Simulation summary

crystal, system, method, remark, energy relative to the polar form [meV per 4-atom cell]
"an SnS-type monolayer of SiGeSeTe (Si and Te above, Ge and Se below)", "in a form with no polar shift, on its own relaxed lattice", PBEsol, "not checked against measurements; the gap closes, so it's sensitive to the k-mesh", 21.47
an SnS-type monolayer of SnSe, "at +4% strain along the armchair axis with the other axis held, in a form that is relaxed from a start with the two planes slid opposite ways, and the metals close together between the chalcogens, on the polar form's lattice", r2SCAN, not checked against measurements, 113.81
"monolayer PbSnSe2 in the SnS structure, Sn and Se on top, Pb and Se at the bottom", "in a form with no polar shift, on the polar form's lattice", r2SCAN+rVV10, not checked against measurements, 21.75
an SnS-type monolayer of SnTe, "at -1% biaxial strain, in a form that is relaxed from a start with the two planes slid opposite ways, and the metals close together between the chalcogens, on the polar form's lattice", r2SCAN, not checked against measurements, 125.22
"2D Si2STe (SnS prototype), top Si+S, bottom Si+Te", "in a form with no polar shift, on the polar form's lattice", HSE06 on r2SCAN+rVV10 geometries, not checked against measurements, 804.30